| Compound | Symmetry | System | Functional | Remark | Result |
|---|---|---|---|---|---|
| Au5PdSn6 | P-3m1 | - | SevenNet-0 (machine-learned potential) | - | C44 12.66 GPa |
| Pb3Ge5S3Se5 | - | sheet | GGA-PBEsol | doubtful | ionization energy 5.08 eV |
| MoTi3Si2Ge2 | Pmm2 | - | GGA-PBEsol | - | calculated band gap Eg 0.00 eV |
| PtTe | R-3m | -3.6% biaxial strain in the (10-10) plane, other dimensions held | optB88-vdW | - | density of electronic states g(E) within roughly 0.2 eV on either side of the Fermi level 0.513 states/eV per atom; average Fermi velocity 7.827 10⁵ m/s; strain energy per atom 29.82 meV atom⁻¹; ⟨σ∥⟩ (tension positive) -6.078 GPa |